[r2SCAN] InP2Pd8 in No. 12: interband ε2 (3 eV) = 9.5, interband ε2 (5 eV) = 6.4
[r2SCAN] As2Au2La in No. 139: interband ε2 (3 eV) = 16, interband ε2 (5 eV) = 7.2
[r2SCAN] CuInNiY in No. 216: interband ε2 (3 eV) = 6.7, interband ε2 (5 eV) = 11
[r2SCAN] Co2ZnC in R-3m: interband ε2 (3 eV) = 14, interband ε2 (5 eV) = 15